Computed values

HSE06 run on half-Heusler TiCoAs (F4̄3m) finished: theoretical band gap = 1.75 eV